Calculated properties

[r²SCAN] HoYO2Te (P21/m): nearest neighbours (Ho–O) = 2.20 Å, nearest neighbours (Y–O) = 2.24 Å, nearest neighbours (Y–Te) = 3.15 Å
[r2SCAN+U] Na4FeSbO6 (C2): nearest neighbours (Sb–O) = 2.01 Å, nearest neighbours (Fe–O) = 2.06 Å, nearest neighbours (Na–O) = 2.26 Å